formula	space group	case	theory	result
Mo₃RuN₄	P6̄m2, No. 187	-	PBEsol	lattice constant a 2.837 Å; unit cell dimension c 22.43 Å
Ba₂In₃Ga₄Sn	C222, No. 21	point defect Li_Ga (site 2 of 3), 1/12 substitution	r2SCAN	lattice constant a 6.881 Å; lattice parameter b 6.901 Å; unit cell dimension c 11.19 Å; average bond length at the dopant site (4 nearest neighbors) 2.835 Å; volumetric strain based on volume per atom 0.049 %